the CF2/CoSi2(111) adsorption system, bare substrate with Si-Co-Si trilayer termination (molecular adsorption, coverage 0.91 nm⁻²) was studied in r2SCAN+rVV10 (remark: at best metastable, as a reacted form is lower in r2SCAN+rVV10), where its net Bader charge on the adsorbate equals -0.82 e and its work function change on adsorption equals 0.10 eV.
Within r2SCAN+rVV10, HfCl4/F-terminated TiN(111), the F filling every site of the would-be next N layer (molecular adsorption, coverage 1.08 nm⁻²) (remark: an idealized termination; at best metastable, as a reacted form is lower in r2SCAN+rVV10) is found to have a net Bader charge on the adsorbate of 0.03 e and a work function change on adsorption of 0.10 eV.
SiH3(NMe2) adsorbed on θ-TaN(0001), with a full layer of NH in the places of the next N (molecular adsorption, coverage 1.12 nm⁻²) was studied in r2SCAN+rVV10 (remark: an idealized termination), where its net Bader charge on the adsorbate equals 0.01 e and its work function change on adsorption equals -0.10 eV.
Within r2SCAN+rVV10, atomic O on the hydroxylated (001) face of monoclinic HfO2, 7.6 bridging OH per nm² (coverage of 0.95 nm⁻²) is found to have a net Bader charge on the adsorbate of -0.62 e, a vacuum level shift on adsorption of 0.12 eV and a magnitude of the adsorbate's Hirshfeld spin moment of 0.00 μB.